Calculated properties

Crystal  Symmetry  System  Functional  Remark  Result
monoclinic AgIn2NiBiSb  C2, No. 5  at a pressure of 4 GPa  HSE06 hybrid DFT  -  volume per atom 20.9 Å3/atom
orthorhombic YIn2AlN4  Cmmm, No. 65  -  SevenNet-0 (machine-learned potential)  -  ΔEf -0.54 eV/atom
tetragonal ScPt2Ag  P4/mmm, No. 123  -  optB88-vdW  doubtful  average DOS within approximately ±0.2 eV of the Fermi level 0.318 states/eV per atom; mean Fermi velocity ⟨vF⟩ 4.104 10⁵ m/s
rhombohedral Ti2SnN  R-3m, No. 166  keeping the Ti2GeN lattice  DFT (PBEsol)  -  average DOS within approximately ±0.2 eV of the Fermi level 0.732 states/eV per atom; mean Fermi velocity ⟨vF⟩ 3.670 10⁵ m/s
orthorhombic YSc2InN4  Pmmm, No. 47  (010) biaxial strain, ε = +1.5%  HSE06 hybrid DFT  -  calculated E_gap 1.75 eV
monoclinic Ga2Al  C2/m, No. 12  -  HSE06 hybrid DFT  -  calculated E_gap 0.00 eV
tetragonal FeGa3  P4_2/mnm, No. 136  -  r2SCAN meta-GGA  -  lowest zone-centre optic mode frequency (negative when imaginary) 67.27 cm⁻¹
monoclinic WAlSe4  C2/m, No. 12  -  DFT (PBEsol)  -  Hill shear modulus 38.22 GPa; E_Hill 95.66 GPa; VRH Poisson's ratio 0.251; longitudinal wave velocity of the polycrystalline aggregate 4.044 km/s; polycrystalline shear wave velocity 2.330 km/s; θD from elastic constants 280.5 K
rhombohedral ordered YSc0.5In0.5N2  R3m, No. 160  -  r2SCAN meta-GGA  -  ΔEf -1.52 eV/atom
Cu2ZnI4  P-42m  -  DFT-LDA  -  single-crystal elastic constant C13 27.98 GPa; single-crystal elastic constant C33 44.85 GPa; single-crystal elastic constant C44 22.85 GPa; VRH Poisson's ratio 0.300; longitudinal wave velocity of the polycrystalline aggregate 3.063 km/s; polycrystalline shear wave velocity 1.637 km/s
rhombohedral Rb2AuH  R-3m, No. 166  -  MS1  -  ΔEf -0.20 eV/atom
LaYRu2Co2B4  C222  -  SevenNet-l3i5 (machine-learned potential)  -  polycrystalline shear wave velocity 2.515 km/s; θD from elastic constants 350.5 K
Ga3AlPAs3  Amm2  +1.5% biaxial strain in the (001) plane, other dimensions held  PBEsol+D3(BJ)  -  energy difference ΔE with respect to the unstrained lattice 5.267 meV/atom; avg. in-plane stress (+ = tension) 2.531 GPa
monoclinic SnTiTe4  P2/m, No. 10  at a pressure of 1.5 GPa  optB88-vdW  -  volume per atom 30.4 Å3/atom
hexagonal BaCdOPo  P6_3mc, No. 186  (10-10) biaxial strain, ε = +0.75%  DFT (PBEsol)  doubtful  direction-averaged optical dielectric constant 7.742; directionally averaged long-wavelength refractive index 2.783
tetragonal TaRhNi2  I-4m2, No. 119  -  HSE06 hybrid DFT  doubtful: it includes the strain energy of another functional's geometry  ΔEf -0.43 eV/atom
orthorhombic PbCu2O3  Cmmm, No. 65  -  MACE-MPA-0 (machine-learned potential)  without LO-TO splitting  highest optical phonon frequency at Γ 501 cm⁻¹
tetragonal WCu  P4/mmm, No. 123  -  DFT (PBEsol)  -  average DOS within approximately ±0.2 eV of the Fermi level 0.816 states/eV per atom; mean Fermi velocity ⟨vF⟩ 5.010 10⁵ m/s; isotropically averaged Drude plasma energy 7.359 eV; ħω_p,ab 8.181 eV; intraband plasma frequency ωp (E ∥ c) 5.350 eV; orientationally averaged ρλ figure of merit 5.984 10⁻¹⁶ Ω m²
NaLaGeO4  P4/nmm  -  r2SCAN meta-GGA  -  electron effective mass m* 0.36 m_0
Ti2TaV3C4  C2  -  PET-OMat-S (machine-learned potential)  -  ΔEf -0.66 eV/atom
orthorhombic Ca2MgTe2S  Immm, No. 71  -  HSE06 hybrid DFT  -  volume per atom 27.6 Å3/atom
AlSc2Hf  P4/mmm  -  r2SCAN meta-GGA  -  room-temperature resistivity 43.9 μΩ-cm
tetragonal YGa2Ge2  I4/mmm, No. 139  -  r2SCAN meta-GGA  -  average DOS within approximately ±0.2 eV of the Fermi level 0.327 states/eV per atom; isotropically averaged Drude plasma energy 7.177 eV; ħω_p,ab 8.520 eV; intraband plasma frequency ωp (E ∥ c) 3.057 eV; orientationally averaged ρλ figure of merit 10.80 10⁻¹⁶ Ω m²; product of resistivity and electron mean free path in the ab plane 7.912 10⁻¹⁶ Ω m²
trigonal ordered Hf1.5Zr0.5In  P-3m1, No. 164  -  r2SCAN meta-GGA  -  calculated E_gap 0.00 eV